Simulation summary

| formula | space group | method | formation energy per atom [eV atom⁻¹] |
|---|---|---|---|
| NdFe2Al | Pmma | r2SCAN+rVV10 | -0.18 |
| magnesium vanadium tungsten oxide (Mg2VWO6) | #1 | r2SCAN+U | -2.59 |